Computed values

Sn2SeO3 (R-3m)
functional: r2SCAN+D3(BJ)
cell volume per atom: 16.9 Å³ per atom